Calculated properties

compound	case	method	remark	Fermi energy, from the orthorhombic Hf0.5Zr0.5O2 VBM, at which charge states +4 and +3 are equally stable [eV]
O vacancy with 2 N in place of 2 O beside it near the interface of orthorhombic Hf0.5Zr0.5O2(100) on amorphous SiO2	0.3 Å deep in the o-phase Hf0.5Zr0.5O2, relative to interface 1	HISS	one site in one model; a metastable level in HSE06; a nearby site is lower; a lower state of another sort isn't counted; includes a wider rearrangement of the stack; the same calculation in HSE06 missed its lab check	1.30